Computed values

melt-quenched amorphous InGaZnO<sub>4</sub> (quench rate 3 K/ps), Ga atom (bonded to 4 O; 3.91 Å from the defect) at an O vacancy holding one H (charge -1; as H on metal; the missing O was bonded to 1 In and 2 Ga; nearest metals Ga at 1.6 Å, In at 1.6 Å, Ga at 2.2 Å, In at 3.1 Å and Ga at 3.6 Å) by r2SCAN meta-GGA (remark: not checked against measurements; a learned potential made the glass; metals trap two of the electrons, and in HSE06 such forms are almost never as stable as charge +1; without the cell's charged background, about 0.2 eV higher per unit of positive charge; with the core hole its sign may differ) -> initial-state contribution to the Ga 1s binding energy shift from the average over Ga atoms in the defect-free film -0.11 eV, ΔE<sub>B</sub>(Ga 1s, initial state) with respect to the same site in the defect-free cell -0.08 eV
amorphous oxide with a metal composition of In:Ga:Zn = 3:1:1, Ga atom (bonded to 4 O; 3.86 Å from the defect) at interstitial H (charge -1; as H on metal; nearest metals Zn at 1.7 Å, In at 1.9 Å, In at 3.0 Å, In at 3.3 Å and Ga at 3.4 Å) by r2SCAN meta-GGA (remark: not checked against measurements; a learned potential made the glass; usually not the lowest form at this charge; without the cell's charged background, about 0.2 eV higher per unit of positive charge; with the core hole its sign may differ) -> initial-state contribution to the Ga 1s binding energy shift from the average over Ga atoms in the defect-free film -0.06 eV, ΔE<sub>B</sub>(Ga 1s, initial state) with respect to the same site in the defect-free cell -0.15 eV